Task: estimate the DFT-r2SCAN result for Cu<sub>4</sub>KP<sub>2</sub> (No. 65).
Answer: density 4.84 g/cm³, cohesive energy 3.54 eV/atom and states at Fermi level 0.342 per eV per atom

Q: What does DFT-PBE give for LaAgAuTl (F-43m)?
A: The density is 10.99 g/cm³, the energy above competing phases is 31 meV/atom, the cohesive energy is 3.39 eV/atom and the states at Fermi level is 0.47 per eV per atom.

Task: estimate the DFT-r2SCAN result for ordered Hf<sub>0.5</sub>Ti<sub>0.5</sub>Be (No. 225).
Answer: density 7.30 g/cm³, energy above competing phases 65 meV/atom and states at Fermi level 0.25 per eV per atom

Q: What does r2SCAN+rVV10 give for MnMgBr<sub>6</sub> (No. 148)?
A: The density is 4.54 g/cm³, the energy above competing phases is 111 meV/atom and the cohesive energy is 2.77 eV/atom.

Task: estimate the DFT-r2SCAN result for L10 NiFe (No. 123).
Answer: density 8.52 g/cm³, energy above competing phases -8 meV/atom, cohesive energy 4.76 eV/atom and states at Fermi level 0.61 per eV per atom
In experiments on NiFe (tetrataenite, P4/mmm), the density is 8.28 g/cm³.

Q: What does r2SCAN+rVV10 give for PdBaTe<sub>2</sub> (No. 63)?
A: The density is 6.17 g/cm³, the energy above competing phases is 124 meV/atom and the cohesive energy is 4.04 eV/atom.

Q: What does DFT-PBEsol give for Cu<sub>2</sub>SrO<sub>4</sub> (No. 72)?
A: The density is 4.84 g/cm³.

Task: estimate the DFT-r2SCAN result for Ca<sub>2</sub>NaN (No. 164).
Answer: density 1.80 g/cm³, energy above competing phases 11 meV/atom, cohesive energy 3.17 eV/atom and states at Fermi level 0.32 per eV per atom

Q: What does DFT-r2SCAN give for scheelite-type MoSrO<sub>4</sub>?
A: The density is 4.69 g/cm³, the energy above competing phases is -271 meV/atom and the cohesive energy is 5.90 eV/atom.
Experimentally, it has a density of 4.662 g/cm³ (298 K).

Task: estimate the DFT-r2SCAN result for MnMo (No. 221).
Answer: density 8.82 g/cm³, energy above competing phases 226 meV/atom, cohesive energy 4.20 eV/atom and states at Fermi level 1.09 per eV per atom

Task: estimate the DFT-r2SCAN result for BaGe<sub>5</sub> (No. 74).
Answer: density 5.81 g/cm³, energy above competing phases 126 meV/atom, cohesive energy 3.76 eV/atom and states at Fermi level 0.23 per eV per atom

Task: estimate the rev-vdW-DF2 result for Ba5Sb2Te5F6 (Cm).
Answer: density 5.57 g/cm³ and energy above competing phases 25 meV/atom